Computed values

r2SCAN meta-GGA run on BiAlGeO5 (Pbam) finished: n(Bi 6s) per atom summed over filled states = 1.8, occupied Bi 6s band center relative to the valence band maximum = -8.23 eV, n(Bi 6p) per atom summed over filled states = 1.2, occupied Bi 6p band center relative to the valence band maximum = -4.47 eV, n(Al 3p) per atom summed over filled states = 0.7, occupied Al 3p band center relative to the valence band maximum = -4.86 eV
r2SCAN meta-GGA run on LaY5Al4 (No. 123) finished: density of states at the Fermi energy = 0.52 per eV per atom
r2SCAN+rVV10 run on ordered Rb0.5Li0.5TlSe (No. 26) finished: shortest Li–Se distance = 2.49 Å, shortest Tl–Se distance = 3.03 Å, shortest Rb–Se distance = 3.34 Å
r2SCAN+rVV10 run on NaCu2SbCl6 (No. 148) finished: n-type DOS effective mass = 1.3 m0, Nc at 300 K = 3.9e+19 cm⁻³, CB1–CB2 separation = 0.50 eV, effective mass of a hole (m*h) = 10 m0, hole DOS effective mass = 15 m0, effective density of states in the valence band at 300 K = 1.5e+21 cm⁻³
r2SCAN meta-GGA run on Y5Rh3 (No. 130) finished: volume = 23.6 A^3/atom
r2SCAN meta-GGA run on Hf6VIr5 (No. 65) finished: V spin moment magnitude (with SOC) = 0.38 Bohr magnetons
HSE06 hybrid DFT run on NaClF6 (C2/m) finished: calculated direct gap Eg^dir = 4.68 eV, bandgap calculated with spin–orbit coupling (SOC) = 4.59 eV
r2SCAN meta-GGA run on Sc4CPSe2 (No. 10) finished: width of the hyperbolic frequency range = 0.08 eV, average interband ε₂ between 800 and 2500 nm = 1.5
r2SCAN+U run on CaV4O8 (C2/m) finished: hole effective mass along [100] = 0.99 m0, b-axis hole effective mass = 3.2 m0, hole effective mass perpendicular to the ab plane = 19 m0
r2SCAN+rVV10 run on rhombohedral Sb2Te3 (No. 166) finished: average net Bader charge per Sb atom = 0.60 e, average net Bader charge per Te atom = -0.40 e
r2SCAN meta-GGA run on Y3Pd7P4 (No. 12) finished: absorption cross section per unit volume of a small sphere in water from 400 to 700 nm = 14 μm²/μm³, absorption cross section per unit volume of a small sphere in water from 700 to 1350 nm = 6.8 μm²/μm³
r2SCAN+rVV10 shifted to the HSE06 gap run on C12H22N2O3S (Pc) finished: refractive index in the long-wavelength limit = 1.66, high-frequency dielectric constant = 2.77, index of refraction n for 589 nm light = 1.69, Δn(λ → ∞) = 0.206, 589 nm birefringence = 0.244, Abbe coefficient = 28
r2SCAN meta-GGA run on Sc3IrO7 (No. 20) finished: electron effective mass m* = 3.10 m0
r2SCAN meta-GGA run on SrYPt2As2 (No. 194) finished: n(As 4p) per atom summed over filled states = 4.0, As 4p-band center vs. EF (occupied states) = -3.42 eV
r2SCAN meta-GGA run on CsScMo2O8 (P-3m1) finished: mean Cs Bader volume = 35.9 Å3, mean Sc Bader volume = 8.4 Å3, mean Mo Bader volume = 11.6 Å3, mean O Bader volume = 18.9 Å3
r2SCAN meta-GGA run on MgAl2Si2 (No. 164) finished: bulk modulus = 70 GPa
r2SCAN+rVV10 run on double perovskite Cs2NaScBr6 finished: ΔHf = -2.04 eV/atom
r2SCAN+U run on SrCaCoO4 (No. 2) finished: distance to the convex hull = 92 meV atom⁻¹, density = 4.04 g/cm3
r2SCAN meta-GGA run on Y4Rh3Pd (No. 123) finished: bare intraband plasma frequency ħω_p = 4.61 eV, unscreened plasma energy (minimum over polarisation directions) = 4.49 eV, position of the lowest plasmon resonance = 11.26 eV, plasmonic figure of merit −ε′/ε″ at 633 nm = 0.56, solar absorptance αs (opaque) = 40 %, visible transmittance T_vis at a film thickness of 10 nm = 45 %
r2SCAN meta-GGA run on Cu5Au6Zn (Immm) finished: volume = 14.7 A^3/atom
r2SCAN+U+rVV10 run on CsYVBr6 (P312) finished: distance to the convex hull = 51 meV atom⁻¹, density = 3.64 g/cm3
r2SCAN meta-GGA run on Hf3Pd2Cu (No. 123) finished: density of states at the Fermi energy = 0.89 per eV per atom
r2SCAN meta-GGA run on La2Au3Zn4Ga (No. 115) finished: bare intraband plasma frequency ħω_p = 4.51 eV, unscreened plasma energy (minimum over polarisation directions) = 2.93 eV, position of the lowest plasmon resonance = 12.00 eV, plasmonic figure of merit −ε′/ε″ at 633 nm = 0.58, solar absorptance αs (opaque) = 34 %, visible transmittance T_vis at a film thickness of 10 nm = 32 %
r2SCAN+U+rVV10 shifted to the HSE06 gap run on KMn2PdBr8 (No. 2) finished: calculated blueshift of the absorption onset from the bandgap = 0.07 eV, direct absorption edge (α = 10 μm⁻¹) = 1.78 eV, linear absorption coefficient (direct transitions, 589 nm) = 25 per μm, limiting efficiency of a 0.5-micrometre-thick solar cell based on the direct absorption spectrum = 31.0 %